First-principles data

compound, system, theory, isotropic ¹³C hyperfine coupling a [MHz], axial ¹³C hyperfine coupling b (A∥ = a + 2b) [MHz], net spin on the atom (in its Voronoi cell) [electrons]
zinc-blende SiC, "boron-on-carbon substitution, 3C polytype, charge 0, spin 1/2, about C1 symmetry, nucleus: C with 4 Si at 1.88 to 1.90 Å, 3.14 Å from the atom with the most spin", DD-PBE0 on HSE06 geometries, 8.72, 5.63, 0.050